crystal  space group  case  functional  remark  result
Ti2Pt2InSb  I-42d  -  AK13  -  directional harmonic mean hole mass ⟨1/mh*⟩⁻¹ 0.837 m_0
monoclinic cadmium manganese sulfide CdMnS2  Cm  -  SCAN  doubtful  directional harmonic mean hole mass ⟨1/mh*⟩⁻¹ 0.651 m_0
C12H10Cl2HgN2O4  P-1  at 0.5 GPa  r2SCAN+D3(BJ)  doubtful  directional harmonic mean hole mass ⟨1/mh*⟩⁻¹ 1.869 m_0
tetragonal Ba2O2Se2Zr  I4/mmm  -  mBEEF  -  directional harmonic mean hole mass ⟨1/mh*⟩⁻¹ 0.508 m_0
orthorhombic thallium potassium sulfide TlKS  Pnma  -  DFT-PBEsol  -  directional harmonic mean hole mass ⟨1/mh*⟩⁻¹ 2.326 m_0; G_Hill 6.81 GPa; aggregate Young's modulus Y (VRH) 17.72 GPa; Poisson's ratio (Voigt–Reuss–Hill average) 0.302; longitudinal sound velocity vl (polycrystalline) 2.137 km s⁻¹
Ca4Ti3O10  I4/mmm  at 10 GPa  DFT-r2SCAN  -  directional harmonic mean hole mass ⟨1/mh*⟩⁻¹ 1.252 m_0
Cs2Na2Mg4Sb3As  I4mm  -  MVS  -  directional harmonic mean hole mass ⟨1/mh*⟩⁻¹ 0.611 m_0
rhombohedral BO3Rh  R-3c  -  DFT-r2SCAN  -  directional harmonic mean hole mass ⟨1/mh*⟩⁻¹ 1.940 m_0; G_Hill 117.6 GPa; aggregate Young's modulus Y (VRH) 301.3 GPa; elastic stiffness coefficient c11 465.2 GPa; elastic stiffness coefficient c12 171.0 GPa
cubic krypton  Fm-3m  -  GLLB-SC  doubtful  directional harmonic mean hole mass ⟨1/mh*⟩⁻¹ 3.229 m_0
Hf4Se2TeS5  Cm  -  r2SCAN+SOC  -  directional harmonic mean hole mass ⟨1/mh*⟩⁻¹ 0.293 m_0
triclinic lanthanum silver gold oxide La2AgAuO4  P-1  +1% strain applied along the [010] axis  DFT-r2SCAN  doubtful  directional harmonic mean hole mass ⟨1/mh*⟩⁻¹ 0.853 m_0
monoclinic ordered KGeBr2I0.5Cl0.5  Pm  -  DFT-r2SCAN  doubtful  directional harmonic mean hole mass ⟨1/mh*⟩⁻¹ 1.520 m_0
MgBePbGeAs4  C2  -  DFT-r2SCAN  -  directional harmonic mean hole mass ⟨1/mh*⟩⁻¹ 0.146 m_0
SiH4  I-43m  -  HSE06+D3  doubtful  directional harmonic mean hole mass ⟨1/mh*⟩⁻¹ 1.394 m_0
tetragonal Ge2O6Sn3Zn  P4mm  at a pressure of 1 GPa  rVV10  -  directional harmonic mean hole mass ⟨1/mh*⟩⁻¹ 1.340 m_0
Ga7AlS8  P3m1  +2% biaxial strain in the (0001) plane  mBJ  -  directional harmonic mean hole mass ⟨1/mh*⟩⁻¹ 1.105 m_0